Calculated properties

According to B2GP-PLYP-D3(BJ)//ωB97X-D3(BJ), the gas-phase EI fragmentation pathway AsOBr + e⁻ → AsO + Br⁺ + 2e⁻ (remark: not checked against measurements) has a thermochemical threshold at 0 K of 14.48 eV.
According to CCSD(T)//ωB97X-D3(BJ), the gas-phase EI fragmentation pathway SnH2Br + e⁻ → SnHBr + H⁺ + 2e⁻ (remark: not checked against measurements) has a thermochemical threshold at 0 K of 15.16 eV.
According to PBE0-D3(BJ)//ωB97X-D3(BJ), the gas-phase dissociative ionization e⁻ + Zn(SiMe3) → Zn⁺ + SiMe3 + 2 e⁻ (remark: not checked against measurements) has a thermochemical threshold at 0 K of 9.94 eV.
At the PBE0-D3(BJ)//ωB97X-D3(BJ) level, the gas-phase ion-pair formation e⁻ + O2 → O⁺ + O⁻ + e⁻ (parent molecule: oxygen) (remark: not checked against measurements) shows a thermochemical threshold at 0 K of 17.74 eV.
According to B2GP-PLYP-D3(BJ)//ωB97X-D3(BJ), the process e⁻ + CF2BrCF2Br → CF2BrCFBr⁻ + F (DEA, gas phase, product anion as loosely associated fragments) (parent molecule: 1,2-dibromotetrafluoroethane) (remark: not checked against measurements) has a thermochemical threshold at 0 K of 1.89 eV.
According to ωB97M-V//ωB97X-D3(BJ), the gas-phase dissociative electron attachment e⁻ + Hf(vinyl)Cl3 → Hf(vinyl)Cl2 + Cl⁻ (remark: not checked against measurements) has a thermochemical threshold at 0 K of 1.66 eV.
According to B2GP-PLYP-D3(BJ)//ωB97X-D3(BJ), the gas-phase EI fragmentation pathway FCO + e⁻ → CO + F⁺ + 2e⁻ (remark: not checked against measurements) has a thermochemical threshold at 0 K of 18.88 eV.
According to B2GP-PLYP-D3(BJ)//ωB97X-D3(BJ), the gas-phase dissociative ionization e⁻ + SiMe2(SiMe3) → SiMe(SiMe3) + CH3⁺ + 2 e⁻ (remark: not checked against measurements) has a thermochemical threshold at 0 K of 12.71 eV.
According to PBE0-D3(BJ)//ωB97X-D3(BJ), ion-pair production in the gas phase (e + CoI3 → CoI2⁺ + I⁻ + e) (remark: not checked against measurements; a ground state's spin is unsure) has a thermochemical threshold at 0 K of 7.30 eV.
At the B2GP-PLYP-D3(BJ)//ωB97X-D3(BJ) level, the gas-phase dissociative ionization e⁻ + SeMe(iPr) → SeMe + iPr⁺ + 2 e⁻ (remark: not checked against measurements) shows a thermochemical threshold at 0 K of 9.80 eV.
At the B2GP-PLYP-D3(BJ)//ωB97X-D3(BJ) level, the ion-pair process e⁻ + W(CO)(NO) → [W(NO)]⁻ + [CO]⁺ + e⁻ (gas phase) (remark: not checked against measurements; spin-contaminated; a ground state's spin is unsure) shows a thermochemical threshold at 0 K of 14.10 eV.
At the ωB97M-V//ωB97X-D3(BJ) level, the gas-phase dissociative ionization e⁻ + InMe2(GeH3) → InMe(GeH3) + CH3⁺ + 2 e⁻ (remark: not checked against measurements) shows a thermochemical threshold at 0 K of 12.43 eV.
At the B2GP-PLYP-D3(BJ)//ωB97X-D3(BJ) level, the dissociative attachment process e + SiCl2Br2 → Br⁻ + SiCl2Br in the gas phase (remark: not checked against measurements) shows a thermochemical threshold at 0 K of 0.58 eV.
At the ωB97M-V//ωB97X-D3(BJ) level, the gas-phase dissociative electron attachment e⁻ + InMe(acac) → In(acac)⁻ + CH3 (acac: acetylacetonato) (remark: not checked against measurements) shows a thermochemical threshold at 0 K of 0.76 eV.
At the CCSD(T)//ωB97X-D3(BJ) level, the gas-phase dissociative ionization e⁻ + MgCl(NHMe) → MgCl + NHMe⁺ (rearranged) + 2 e⁻ (remark: not checked against measurements) shows a thermochemical threshold at 0 K of 9.16 eV.
According to ωB97M-V//ωB97X-D3(BJ), the gas-phase dissociative electron attachment e⁻ + Htfac → tfac + H⁻ (parent molecule: trifluoroacetylacetone (enol), tfac: the neutral radical of the trifluoroacetylacetonato ligand) (remark: not checked against measurements) has a thermochemical threshold at 0 K of 3.30 eV.
At the ωB97M-V//ωB97X-D3(BJ) level, the gas-phase dissociative electron attachment e⁻ + GaMe2(GeH3) → GaMe2 + GeH3⁻ (remark: not checked against measurements) shows a thermochemical threshold at 0 K of 1.22 eV.
According to ωB97M-V//ωB97X-D3(BJ), the gas-phase dissociative electron attachment e⁻ + BMe3(AsH3) → BMe2(AsH3) + CH3⁻ (remark: not checked against measurements) has a thermochemical threshold at 0 K of 4.06 eV.
At the ωB97M-V//ωB97X-D3(BJ) level, e + Ga(NCO)2 → NCO + Ga(NCO)+ + 2e (dissociative ionization, gas phase) (remark: not checked against measurements) shows a thermochemical threshold at 0 K of 11.80 eV.
At the CCSD(T)//ωB97X-D3(BJ) level, the gas-phase dissociative ionization e⁻ + NiClBr → NiCl⁺ + Br + 2 e⁻ (remark: not checked against measurements) shows a thermochemical threshold at 0 K of 12.52 eV.
According to r2SCAN-D4//ωB97X-D3(BJ), Cl atom elimination from GaClI upon gas-phase electron capture to leave the GaI⁻ anion (remark: not checked against measurements) has a thermochemical threshold at 0 K of 1.80 eV.
At the r2SCAN-D4//ωB97X-D3(BJ) level, electron-impact ion-pair formation from gas-phase ZrCl2(NH2)2 yielding ZrCl2(NH2)⁺ and NH2⁻ (remark: not checked against measurements) shows a thermochemical threshold at 0 K of 10.62 eV.
At the r2SCAN-D4//ωB97X-D3(BJ) level, the gas-phase ion-pair formation e⁻ + Mo(dmae)2 → Mo(dmae)⁺ + dmae⁻ + e⁻ (dmae: 2-dimethylaminoethoxo) (remark: not checked against measurements; a ground state's spin is unsure) shows a thermochemical threshold at 0 K of 8.52 eV.
At the r2SCAN-D4//ωB97X-D3(BJ) level, the gas-phase dissociative ionization e⁻ + GeMe3(CF3) → GeMe3⁺ + CF3 + 2 e⁻ (remark: not checked against measurements) shows a thermochemical threshold at 0 K of 9.66 eV.
At the B2GP-PLYP-D3(BJ)//ωB97X-D3(BJ) level, the gas-phase dissociative electron attachment e⁻ + PMe2(NEt2) → PMe(NEt2)⁻ + CH3 (remark: not checked against measurements) shows a thermochemical threshold at 0 K of 2.38 eV.
According to CCSD(T)//ωB97X-D3(BJ), dissociative ionization of gaseous Fe(O2CH) by electron impact yielding Fe⁺ + O2CH + 2 e⁻ (remark: not checked against measurements; a ground state's spin is unsure) has a thermochemical threshold at 0 K of 11.81 eV.
According to PBE0-D3(BJ)//ωB97X-D3(BJ), the gas-phase dissociative electron attachment e⁻ + Nb(OMe)3 → Nb(OMe)2 + OCH3⁻ (remark: not checked against measurements) has a thermochemical threshold at 0 K of 2.39 eV.
According to PBE0-D3(BJ)//ωB97X-D3(BJ), the gas-phase ion-pair formation e⁻ + SiF(NMe2) → Si(NMe2)⁺ + F⁻ + e⁻ (remark: not checked against measurements) has a thermochemical threshold at 0 K of 9.43 eV.
At the PBE0-D3(BJ)//ωB97X-D3(BJ) level, electron-impact cracking of NiOI gas to NiO⁺ + I + 2e⁻ (remark: not checked against measurements) shows a thermochemical threshold at 0 K of 11.57 eV.
At the ωB97M-V//ωB97X-D3(BJ) level, the gas-phase dissociative electron attachment e⁻ + C3F8 → C2F5 + CF3⁻ (parent molecule: octafluoropropane) (remark: not checked against measurements) shows a thermochemical threshold at 0 K of 2.17 eV.
At the ωB97M-V//ωB97X-D3(BJ) level, the capture of a free electron by vapor-phase SiF3(OCH2CF3) with dissociation to SiF3⁻ + OCH2CF3 (remark: not checked against measurements) shows a thermochemical threshold at 0 K of 2.85 eV.
According to r2SCAN-D4//ωB97X-D3(BJ), ion-pair production in the gas phase (e + NbCl3 → NbCl2⁺ + Cl⁻ + e) (remark: not checked against measurements) has a thermochemical threshold at 0 K of 8.82 eV.